Simulation summary

Calculations on NiCu$_6$Zn (P4/mmm) ((001) plane strained biaxially by -1.5%) with DFT (r2SCAN) yield a cell volume per atom of 11.4 Å^3/atom.